Simulation summary

2H-phase MoSe2 (P63/mmc) with 2% Re-for-Mo substitution (dopant concentration 3.2×10²⁰ cm⁻³), bulk layered host at its undoped r2SCAN+rVV10 lattice constants, regularly spaced neutral dopants, without spin-orbit effects / LAK on r2SCAN+rVV10 geometries (remark: not checked against measurements) / share of the conduction band edge on Re: 6.9 % / spin splitting of the conduction band edge (minority minus majority): 0.021 eV
2H-phase MoTe2 (P63/mmc) with 4.17% Re-for-Mo substitution (dopant concentration 5.4×10²⁰ cm⁻³), bulk layered crystal, periodic array of neutral dopants, at the undoped r2SCAN+rVV10 lattice, site symmetry mm2, no spin-orbit coupling / r2SCAN on r2SCAN+rVV10 geometries (remark: not checked against measurements; another form is close in energy, and other methods may prefer it) / share of the conduction band edge on Re: 5.5 % / spin splitting of the conduction band edge (minority minus majority): 0.012 eV